Simulation summary

We ran MACE-MPA-0 (machine-learned potential) on TaW3V4Ge4 [I4mm, tetragonal] (remark: doubtful: the cell and its end members may not have kept one structure) and found that its ΔE_mix vs. P4/nmm TaVGe and P4/nmm WVGe is 9.155 meV per atom.